First-principles data

1. hexagonal La2O3 (#164), complex of Si on the La site and the H interstitial (Si_La–H_i), charge +1, spin 1/2, about C1 symmetry, nucleus: La with 7 O at 2.34 to 2.75 Å, 6.74 Å from the atom with the most spin: HSE06 (remark: hardly checked against measurements for such a metal; this charge is never the stable one; probably depends on the cell's size; the orbital term is left out, and may be large; the isotropic part lacks core polarization) A_iso(¹³⁹La) 24.5 MHz, lanthanum-139 axial hyperfine parameter b (with A∥ = a + 2b) -0.38 MHz